DFT results

rVV10 gives Sn2VReS8 (space group Imm2) a calculated density of 4.955 g/cm^3, a mean nearest-neighbour distance of 2.518 Å, a unit-cell parameter a of 3.420 Å, a lattice parameter b of 24.14 Å, a c lattice constant of 5.935 Å and an average distance from the Sn site to its 6 nearest neighbors of 2.582 Å.